DFT results

TaCdCu (P4/nmm) by DFT-r2SCAN -> cell volume per atom 17 Å3/atom